Calculated properties

With r²SCAN, we obtain for W2Co2K4N7 [#2] a density of 4.62 g/cm³, an energy above competing phases of 85 meV/atom and a cohesive energy of 4.55 eV/atom.

Calculations on Ir2FeMg2 [#12] with r²SCAN yield a density of 10.19 g/cm³, an energy above competing phases of 93 meV/atom, a cohesive energy of 4.71 eV/atom and a states at Fermi level of 0.66 per eV per atom.

Calculations on Hf7BiSi7BO32 [#111] with r²SCAN+rVV10 yield a density of 7.10 g/cm³, an energy above competing phases of 35 meV/atom and a cohesive energy of 7.01 eV/atom.

With r²SCAN+U, we obtain for V2Ni2SrO8 [#148] a density of 4.66 g/cm³ and an energy above competing phases of 27 meV/atom.

With r²SCAN, we obtain for PtRhAs [#189] a density of 13.74 g/cm³, an energy above competing phases of 98 meV/atom, a cohesive energy of 4.98 eV/atom and a states at Fermi level of 0.28 per eV per atom.

With r²SCAN, we obtain for CrB4 [#58] a density of 4.34 g/cm³, an energy above competing phases of -61 meV/atom, a cohesive energy of 5.92 eV/atom and a states at Fermi level of 0.07 per eV per atom. In the lab, it shows a density of 4.25 g/cm³ (orthorhombic).

Calculations on LaCaGe3 [#63] with GGA-PBEsol yield a density of 5.59 g/cm³ and a states at Fermi level of 0.44 per eV per atom.

Calculations on Hf3AuN2 [#194] with r²SCAN yield a density of 14.59 g/cm³, an energy above competing phases of 99 meV/atom, a cohesive energy of 6.74 eV/atom and a states at Fermi level of 0.55 per eV per atom.